DFT results

Within r2SCAN+rVV10, a (21̄1̄2)-oriented surface of SrNiTeO₆ in P312 is found to have an ionization potential (semilocal DFT) of 6.57 eV and an E_vac − E_CBM (semilocal DFT) of 4.85 eV.